With DFT (r2SCAN), we obtain for C15 LaMg2 (space group Fd-3m) an electric field gradient (EFG) V<sub>zz</sub> at lanthanum nuclei of 0.00 ×10²¹ V/m², an electric field gradient (EFG) V<sub>zz</sub> at magnesium nuclei of 0.73 ×10²¹ V/m², an EFG asymmetry parameter η at the Mg site of 0.00, an abs(C<sub>Q</sub>) for Mg of 3.53 MHz and a Mg NQR frequency ν<sub>NQR</sub> (highest line) of 1.06 MHz.
With r2SCAN+rVV10, we obtain for La<sub>6</sub>TeSe<sub>3</sub>S<sub>2</sub> (space group C2/m) an electric field gradient (EFG) V<sub>zz</sub> at tellurium nuclei of 1.82 ×10²¹ V/m², an EFG asymmetry parameter η at the Te site of 0.27, an electric field gradient (EFG) V<sub>zz</sub> at sulfur nuclei of -0.42 ×10²¹ V/m², an EFG asymmetry parameter η at the S site of 0.39, an abs(C<sub>Q</sub>) for S of 0.699 MHz and a S NQR frequency ν<sub>NQR</sub> (highest line) of 0.359 MHz.
With DFT (r2SCAN), we obtain for ScNi<sub>9</sub>Sb<sub>2</sub> (space group P4/mmm) an electric field gradient (EFG) V<sub>zz</sub> at scandium nuclei of 1.06 ×10²¹ V/m², an EFG asymmetry parameter η at the Sc site of 0.00, an abs(C<sub>Q</sub>) for Sc of 5.66 MHz, a Sc NQR frequency ν<sub>NQR</sub> (highest line) of 1.21 MHz, an electric field gradient (EFG) V<sub>zz</sub> at antimony nuclei of 1.42 ×10²¹ V/m² and an EFG asymmetry parameter η at the Sb site of 0.00.
Calculations on YIr<sub>3</sub>Si<sub>7</sub> (space group R-3c) with DFT (r2SCAN) yield an electric field gradient (EFG) V<sub>zz</sub> at yttrium nuclei of 3.20 ×10²¹ V/m² and an EFG asymmetry parameter η at the Y site of 0.00.